DFT results

1. (110) intermetallic Ti<sub>5</sub>Mo<sub>3</sub> surface (P4/mmm), 11.2 Å thick: r2SCAN computed E<sub>gap</sub> 0.0 eV [lab value: bulk Ti0.625Mo0.375 (alloy, bcc, Im-3m): band gap 0 eV (a metal, no gap)]
2. (0001) Mg<sub>3</sub>BN<sub>3</sub> surface (P6<sub>3</sub>/m), 6.7 Å thick: PBEsol computed E<sub>gap</sub> 1.9 eV
3. TiCu2Al (Fm-3m), (110) surface, 4.2 Å film: HSE06 computed E<sub>gap</sub> 0.0 eV
4. vanadium ruthenium silicide V<sub>5</sub>Ru<sub>6</sub>Si (Cmmm), (010) surface, 12.7 Å thick: N12 computed E<sub>gap</sub> 0.0 eV
5. SrS<sub>2</sub>O<sub>6</sub> (R3), atomically thin sheet, layer count 3: N12-SX (remark: doubtful: the cells may differ in a second way, such as a distortion that only some of them made, so their differences needn't come from the stated change) computed E<sub>gap</sub> 7.5 eV
6. cesium manganese bismuth chloride CsMnBiCl<sub>6</sub> (P312), (11-20) surface, 6.8 Å thick: HSE06 computed E<sub>gap</sub> 4.8 eV
7. cadmium mercury telluride CdHgTe<sub>2</sub> (Pnma), (100) surface, 11.6 Å thick: HSE06 computed E<sub>gap</sub> 1.6 eV
8. ZrS2I2 (C2/m): LDA computed E<sub>gap</sub> 1.2 eV
9. K4SrCd3Bi4 (I-42m): GW (G₀W₀@r2SCAN) computed E<sub>gap</sub> 0.5 eV
10. (010) orthorhombic BeSiN<sub>2</sub> surface (Pna2<sub>1</sub>), 14.4 Å thick: HSE06 computed E<sub>gap</sub> 4.9 eV
11. intermetallic Co<sub>2</sub>Pt<sub>6</sub>Ni (Fmmm): PBEsol+DMFT computed E<sub>gap</sub> 0.0 eV
12. intermetallic BaZnAl<sub>3</sub>, (100) slab, thickness ~13 Å, Ga replacing the outermost Zn atoms: HSE06 computed E<sub>gap</sub> 0.0 eV
13. Ca<sub>4</sub>SiGeO<sub>8</sub> (Cmmm): revTPSS computed E<sub>gap</sub> 4.2 eV
14. WPtNi2 (I-4m2): HSE06 computed E<sub>gap</sub> 0.0 eV
15. (110) intermetallic Ag<sub>9</sub>Cu surface (C2/m), 11.2 Å thick: HISS computed E<sub>gap</sub> 0.0 eV
16. calcium gallium germanide Ca<sub>3</sub>Ga<sub>2</sub>Ge<sub>2</sub> (Immm): HSEsol computed E<sub>gap</sub> 0.0 eV
17. SrCuGe (P63/mmc), (11-20) surface, 6.2 Å film: HISS computed E<sub>gap</sub> 0.0 eV
18. In2GaAl2Sb5 (I-4m2), (100) surface, 4.5 Å film: HSEsol computed E<sub>gap</sub> 1.4 eV
19. (110) Hf<sub>5</sub>CN<sub>4</sub> surface (C2/m), 9.1 Å thick: HSE06 computed E<sub>gap</sub> 0.0 eV
20. (10-10) intermetallic Mn<sub>5</sub>Ir surface (P-62m), 7.6 Å thick: HISS computed E<sub>gap</sub> 0.0 eV
21. hafnium titanium carbide HfTi<sub>2</sub>C (Cmmm): HSE06 computed E<sub>gap</sub> 0.0 eV
22. potassium zinc antimonide K<sub>4</sub>ZnSb<sub>2</sub> (R-3m): PBEsol computed E<sub>gap</sub> 0.9 eV
23. HfPd4Zn5 (P4/mmm), (101) surface, 12.1 Å film: N12 computed E<sub>gap</sub> 0.0 eV
24. scandium iron selenide Sc<sub>6</sub>FeSe<sub>2</sub> (P-62m): r2SCAN computed E<sub>gap</sub> 0.0 eV
25. titanium chromium germanide Ti<sub>4</sub>CrGe<sub>3</sub> (I4/mcm): HSE06 computed E<sub>gap</sub> 0.0 eV
26. Hf3Co2Cu2Au (Ama2): PBEsol computed E<sub>gap</sub> 0.0 eV
27. TeSe<sub>2</sub> (C2), atomically thin sheet, layer count 5: r2SCAN+D3(BJ)+SOC computed E<sub>gap</sub> 1.0 eV
28. Mg3Si2, (100) film, about 8 Å thick, with Zn for the outermost Mg: HSE06 computed E<sub>gap</sub> 0.0 eV
29. ScLu<sub>2</sub>Rb<sub>3</sub>Po<sub>6</sub> (C2/m): LC-ωPBE computed E<sub>gap</sub> 5.8 eV
30. palladium indium germanide Pd<sub>5</sub>In<sub>2</sub>Ge (Pbam), (100) surface, 8.4 Å thick: HSE06 computed E<sub>gap</sub> 0.0 eV
31. Sn<sub>2</sub>TeSeO<sub>10</sub> (C2): r2SCAN (remark: doubtful: two programs disagree under PBEsol) computed E<sub>gap</sub> 1.9 eV
32. InGaPSb (P3m1), (11-20) surface, 4.2 Å film: PBEsol computed E<sub>gap</sub> 1.4 eV